Crystal, System, Theory, Remark, "Segregation energy at the most stable site, relative to an interstitial site in bulk Cu (negative = favorable segregation) [eV]"
O at the fcc Cu Σ7 (321)[-111] symmetric tilt GB, Γ = 1/0.96 atoms/nm², RPBE, the same calculation in r2SCAN missed its lab check, -0.78
C at the coincidence interface of Cu(111) with Ta-terminated WC-type TaN(0001), "one solute atom per 0.66 nm², matched at 4:3 surface cells, rotated by 30°, TaN strained by -0.6% and -0.6%", RPBE, "not checked against measurements; an idealized interface, with no sites tried inside the TaN; the two sides sheared, so it depends on the coverage", -2.03